DFT results

HSE06 run on SnCdHg2Se4 (I-42m) finished: energy of mixing ΔE_mix (reference states: SnHg3Se4 and SnCd3Se4, both in space group I-42m) = 2.864 meV atom⁻¹